When the cesium potassium sodium phosphide CsKNaP (P3̄m1) is calculated with r²SCAN, the CBM effective mass is 0.19 mₑ.